formula	system	theory	remark	result
amorphous indium zinc oxide with an atomic In:Zn ratio of 1:2	O atom (bonded to 3 In at 2.10 to 2.19 Å), defect-free quenched configuration #6	LAK on r2SCAN geometries	such values missed their lab check; a learned potential made the glass	nuclear quadrupole coupling constant C_Q of ¹⁷O 3.24 MHz
amorphous gallium zinc oxide with an atomic Ga:Zn ratio of 1:1	O atom (bonded to 3 Ga at 1.86 to 1.90 Å) (the lower in coupling of 2 such), defect-free quenched configuration #3	LAK on r2SCAN geometries	such values missed their lab check; a learned potential made the glass	nuclear quadrupole coupling constant C_Q of ¹⁷O 5.48 MHz
amorphous indium gallium zinc oxide with an atomic ratio of In:Ga:Zn = 1:4:1	O atom (bonded to 1 In, 2 Ga and 1 Zn; 2.68 Å from the defect) at an O vacancy holding one H (charge +1; as H on metal; the missing O was bonded to 2 Ga; nearest metals Ga at 1.8 Å, Ga at 2.4 Å, Zn at 2.7 Å, Ga at 2.9 Å and Zn at 3.0 Å)	LAK on r2SCAN geometries	such values missed their lab check; a learned potential made the glass	nuclear quadrupole coupling constant C_Q of ¹⁷O -2.44 MHz
amorphous Ga-Zn oxide (Ga:Zn = 5:1)	O atom (bonded to 2 Ga and 1 Zn at 1.83 to 2.07 Å), defect-free, quenched sample 3	r2SCAN with semicore states	such values missed their lab check; a learned potential made the glass	nuclear quadrupole coupling constant C_Q of ¹⁷O 4.75 MHz
amorphous Ga2O3	O atom (bonded to 3 Ga; 2.54 Å from the defect) at an O vacancy (charge 0; the missing O was bonded to 4 Ga; nearest metals Ga at 2.0 Å, Ga at 2.1 Å, Ga at 2.3 Å, Ga at 2.3 Å and Ga at 3.1 Å)	r2SCAN meta-GGA	such values missed their lab check; a learned potential made the glass	nuclear quadrupole coupling constant C_Q of ¹⁷O 4.05 MHz; electric-field-gradient (EFG) asymmetry η 0.57
amorphous In-Ga oxide (In:Ga = 1:5)	O atom (bonded to 2 In and 1 Ga; 2.61 Å from the defect) at an O vacancy holding one H (charge -1; as H on metal; the missing O was bonded to 1 In and 2 Ga; nearest metals Ga at 1.6 Å, In at 1.7 Å, Ga at 2.2 Å, Ga at 3.3 Å and In at 3.4 Å)	LAK on r2SCAN geometries	such values missed their lab check; a learned potential made the glass; metals trap two of the electrons, and in HSE06 such forms are almost never as stable as charge +1; includes a lasting rearrangement of the glass	nuclear quadrupole coupling constant C_Q of ¹⁷O 4.27 MHz
amorphous indium gallium oxide with an atomic In:Ga ratio of 3:1	O atom (bonded to 4 In; 3.93 Å from the defect) at interstitial H (charge +1; as a hydroxyl; nearest metals Ga at 2.4 Å, In at 2.6 Å, In at 2.7 Å, In at 2.9 Å and In at 3.1 Å)	HSE06 on r2SCAN geometries	such values missed their lab check; a learned potential made the glass	nuclear quadrupole coupling constant C_Q of ¹⁷O 3.13 MHz
amorphous indium zinc oxide with an atomic In:Zn ratio of 1:1	O atom (bonded to 4 In; 3.95 Å from the defect) at an O vacancy (charge +2; the missing O was bonded to 2 In and 2 Zn; nearest metals Zn at 2.1 Å, Zn at 2.2 Å, In at 2.3 Å, In at 2.8 Å and In at 3.3 Å)	r2SCAN meta-GGA	such values missed their lab check; a learned potential made the glass	nuclear quadrupole coupling constant C_Q of ¹⁷O 2.45 MHz; electric-field-gradient (EFG) asymmetry η 0.70
amorphous indium gallium oxide with an atomic In:Ga ratio of 1:2	O atom (bonded to 3 In and 1 Ga; to 2 In and 1 Ga without the defect; 2.58 Å from the defect) at interstitial H (charge -1; as H on metal; nearest metals Ga at 1.8 Å, In at 2.0 Å, In at 2.1 Å, Ga at 3.0 Å and Ga at 3.6 Å)	LAK on r2SCAN geometries	such values missed their lab check; a learned potential made the glass; usually not the lowest form at this charge	nuclear quadrupole coupling constant C_Q of ¹⁷O -1.94 MHz
amorphous indium gallium zinc oxide with an atomic ratio of In:Ga:Zn = 3:2:1	O atom (bonded to 3 In and 1 Zn at 2.13 to 2.17 Å), defect-free quenched configuration #3	r2SCAN with semicore states	such values missed their lab check; a learned potential made the glass	nuclear quadrupole coupling constant C_Q of ¹⁷O -2.41 MHz
amorphous gallium zinc oxide with an atomic Ga:Zn ratio of 2:1	O atom (bonded to 2 Ga and 1 Zn; 2.87 Å from the defect) at interstitial H (charge -1; as H on metal; nearest metals Zn at 1.6 Å, Ga at 1.9 Å, Ga at 2.9 Å, Ga at 2.9 Å and Ga at 3.0 Å)	HSE06 on r2SCAN geometries	such values missed their lab check; a learned potential made the glass; usually not the lowest form at this charge	nuclear quadrupole coupling constant C_Q of ¹⁷O 5.02 MHz
amorphous indium gallium zinc oxide with an atomic ratio of In:Ga:Zn = 1:3:2	O atom (bonded to 2 Ga and 1 Zn; 2.76 Å from the defect) (the higher in coupling of 2 such) at an O vacancy (charge 0; the missing O was bonded to 1 In and 2 Ga; nearest metals Ga at 1.6 Å, Ga at 1.8 Å, In at 2.5 Å, Ga at 3.0 Å and Zn at 3.2 Å)	HSE06 on r2SCAN geometries	such values missed their lab check; a learned potential made the glass	nuclear quadrupole coupling constant C_Q of ¹⁷O 5.78 MHz